DFT results

TlI (Cmcm) was studied in r²SCAN, where its static relative permittivity equals 22.3. In experiments on it, the static permittivity is 20.7 (orthorhombic, 293 K, at 10 kHz).
Within r2SCAN+rVV10, K2LuF5 (Cmcm) is found to have a density of 4.45 g/cc, an energy above the lowest-energy combination of other phases of 28 meV/atom and a cohesive energy E_c of 5.11 eV per atom.
orthorhombic SnIF (Pmn2_1, orthorhombic) was studied in r2SCAN+rVV10, where its magnetization M equals 0.00 μ_B/atom.
rhombohedral Sn2BiTe4 (R-3m, rhombohedral) was studied in GGA-PBEsol, where its calculated energy band gap equals 0.00 eV.